β-Si3N4(0001) with 6.0 NH2 and 6.0 NH per nm², O atom (in C3H9HfO3; bonded to C and Hf; one of 3 alike) of the adsorbed product of the step N-H* + Hf(OMe)4 → N-Hf(OMe)3* + MeOH, coverage 0.67 per nm²
functional: PBEsol ΔSCF on r2SCAN+rVV10 geometries
remark: not checked against measurements; the product may have lower forms
core-level O 1s binding-energy shift (relative to O bonded to C and Hf in gaseous Hf(OMe)4): -2.41 eV

low-density amorphous InGaZnO4 (4.75 g/cm³), O atom (neighbours Ga at 1.90 Å (which has 4 O), In at 2.10 Å (4 O), In at 2.11 Å (4 O); 2.5 Å from the defect) at an O vacancy holding one H (charge +1; as H on metal; the missing O was bonded to 2 In and 1 Ga; nearest metals Ga at 1.9 Å, In at 2.1 Å, In at 2.5 Å, Ga at 3.3 Å and In at 3.7 Å)
functional: HSE06 ΔSCF on r2SCAN geometries
remark: not checked against measurements; a learned potential made the glass; without the cell's charged background, about 0.2 eV higher per unit of positive charge
core-level O 1s binding-energy shift (relative to its element's mean in the defect-free film): 0.64 eV

bare TiN(100), O atom (bonded to C and Si, and to Ti of the surface) of intact adsorbed SiMe3(OMe), coverage 0.86 per nm²
functional: PBEsol ΔSCF on r2SCAN+rVV10 geometries
remark: not checked against measurements; the hole is probably overscreened in this small cell
core-level O 1s binding-energy shift (relative to O bonded to C and Si in gaseous SiMe3(OMe), after adding the adsorbate-free surface's work function): -0.79 eV

Al2O3 on the Ga-terminated (001) face of GaAs, O atom (bonded to 4 Al at 1.88 to 2.19 Å; 3.4 Å into the amorphous Al2O3 from the interface) in a stack
functional: HSE06 ΔSCF
remark: atoms' shifts narrowly missed their lab check; one small model of the interface
core-level O 1s binding-energy shift (relative to the mean line inside the amorphous Al2O3): 0.01 eV

amorphous SiO2 bearing 4.1 OH groups per square nanometer, O atom (in a molecule with no bond to the surface; bonded to C; accepting an H bond from O) of intact adsorbed CF3COOH, surface coverage 0.69 nm⁻²
functional: HSE06 ΔSCF on r2SCAN+rVV10 geometries
remark: not checked against measurements; one small patch, and a learned potential made the glass; the surface is metastable, as it has a lower form
core-level O 1s binding-energy shift (relative to O bonded to C in gaseous CF3COOH): -0.71 eV

a-GaZnO (Ga:Zn = 5:1), O atom (neighbours Ga at 1.82 Å (which has 4 O), Ga at 1.84 Å (5 O), Ga at 1.90 Å (4 O); 2.58 Å from the defect) at interstitial H (charge -1; as H on metal; nearest metals Ga at 1.6 Å, Ga at 2.5 Å, Ga at 2.8 Å, Ga at 3.0 Å and Ga at 3.3 Å)
functional: HSE06 ΔSCF on r2SCAN geometries
remark: not checked against measurements; a learned potential made the glass; usually not the lowest form at this charge; without the cell's charged background, about 0.2 eV higher per unit of positive charge
core-level O 1s binding-energy shift (relative to its element's mean in the defect-free film): -0.50 eV

a-HfO2-coated a-Al2O3, O atom (bonded to 3 Al at 1.79 to 2.19 Å and 1 Hf at 2.34 Å; 2.4 Å from the defect's centre; 1.5 Å into the amorphous Al2O3 from the interface) at an O vacancy (charge +2; 0.3 Å into the amorphous Al2O3 from the interface) in a stack
functional: r2SCAN ΔSCF on HSE06 geometries
remark: atoms' shifts narrowly missed their lab check; one small model of the interface; includes a wider rearrangement of the stack; atoms move off their sites; the defect has rebonded away from its first site; the band offset between the layers probably has the wrong sign
core-level O 1s binding-energy shift (relative to the mean line inside the amorphous HfO2 without the defect): 1.60 eV

alpha-Al2O3 (R-3c), P on Al's site, charge +2, atom: O with 1 P at 1.69 Å and 3 Al at 1.96 to 2.24 Å, 1.7 Å from the defect
functional: r2SCAN ΔSCF
remark: such values missed their lab check
core-level O 1s binding-energy shift (relative to the perfect crystal): 1.68 eV
initial-state part of the O 1s shift (relative to the perfect crystal): 1.90 eV
final-state (screening) part of the O 1s shift (relative to the perfect crystal): -0.22 eV